{"compound": "ZnInGaSe₃S", "space_group": "P1, No. 1", "method": "r2SCAN and r2SCAN+rVV10", "highest LO frequency of the IR-active modes [cm⁻¹]": 352}